| Compound | Space group | System | Functional | Calculated band gap [eV] |
|---|---|---|---|---|
| BaAu2Bi2 | P21/m | on the lattice of BaAu2Sb2 | HSE03+SOC | 0.00 |